Simulation summary

Task: estimate the HSE06 (relaxed in HSE06) result for hydrogen interstitial in low-density a-InGaZnO4 with a density of 5.53 g cm⁻³ (168-atom supercell, sample 2) (remark: a learned potential made the glass; the activation energy is too high, to judge by measurements).
Answer: long-range migration enthalpy Em from the ground-state site, q = +1 1.43 eV

Task: estimate the DFT-HSE06 result for W_i in hafnium oxide in Pca2_1.
Answer: shortest W–O bond length, q = 0 2.08 Å